We ran DFT-PBEsol on C₂TaZr (No. 166) and found that its unit-cell edge length a is 3.210 Å and its c is 15.82 Å.

We ran DFT-PBE on an As-on-Bi substitution in a sheet of BiI₂LaO₂ (site fraction 1/4) (remark: doubtful) and found that its ionization potential is 6.41 eV.

We ran DFT-PBE on neutral antisite Ga on the P sublattice (site 2 of 2) in AsGa₄P₃ (No. 115) (supercell size: 32 atoms) and found that its average displacement of first-nearest-neighbor atoms away from the defect site is 0.088 Å and its largest displacement magnitude among host-lattice atoms is 0.089 Å.

When a Br-on-Te substitution (site 1 of 2) in SSeTe₂Zr₂ (No. 156) (site fraction 1/8) is calculated with DFT (LDA), the mean density of states in a window of roughly ±0.4 eV centred on EF is 0.523 states/eV per atom.